First-principles data

Compound; Symmetry; System; Method; Result; expt.
K2Nb2O5; #123; -; r2SCAN; "mass density 4.49 g/cm^3; cohesive energy Ec 5.67 eV atom⁻¹; DOS(EF) 0.276 per eV per atom"; -
LiAl7Si2N10; #29; -; r2SCAN; "mass density 3.20 g/cm^3; signed distance to the hull of all other phases (positive above) 14 meV atom⁻¹; cohesive energy Ec 5.72 eV atom⁻¹"; -
CsLuF4; #63; -; r2SCAN; "mass density 5.00 g/cm^3; signed distance to the hull of all other phases (positive above) 27 meV atom⁻¹; cohesive energy Ec 5.33 eV atom⁻¹"; -
Pd3Ti2Te4; #8; -; PBEsol; mass density 7.11 g/cm^3; -
Ar2Hg; #164; -; r²SCAN+rVV10; "mass density 4.69 g/cm^3; signed distance to the hull of all other phases (positive above) 97 meV atom⁻¹; cohesive energy Ec 0.22 eV atom⁻¹"; -
Li5MgAlSn; #160; no spin; r2SCAN; "mass density 2.33 g/cm^3; cohesive energy Ec 2.30 eV atom⁻¹; DOS(EF) 0.301 per eV per atom"; -
Ba2MgF6; #139; -; r2SCAN; "mass density 5.15 g/cm^3; signed distance to the hull of all other phases (positive above) 6 meV atom⁻¹; cohesive energy Ec 5.30 eV atom⁻¹"; -
NaLi2Cu3N2; #5; -; r2SCAN; "mass density 3.85 g/cm^3; signed distance to the hull of all other phases (positive above) 24 meV atom⁻¹; cohesive energy Ec 3.37 eV atom⁻¹"; -
InAlS3; #160; -; r²SCAN+rVV10; "mass density 3.68 g/cm^3; cohesive energy Ec 4.05 eV atom⁻¹"; -
LiSb3O4Br2; #1; -; r2SCAN; "mass density 5.29 g/cm^3; signed distance to the hull of all other phases (positive above) 24 meV atom⁻¹; cohesive energy Ec 3.68 eV atom⁻¹"; -
ice XIc (H2O); -; -; r²SCAN+rVV10; "mass density 1.01 g/cm^3; signed distance to the hull of all other phases (positive above) -343 meV atom⁻¹; cohesive energy Ec 3.57 eV atom⁻¹"; "H2O (hexagonal ice, P63/mmc): density = 0.917 g/cm³; H2O (ice, P63/mmc): cohesive energy = 977.22 kJ/mol (270 K, enthalpy of atomisation from thermochemical data)"
Ba2Cd(BO3)2; #12; -; r2SCAN; "mass density 5.58 g/cm^3; signed distance to the hull of all other phases (positive above) -28 meV atom⁻¹; cohesive energy Ec 5.84 eV atom⁻¹"; -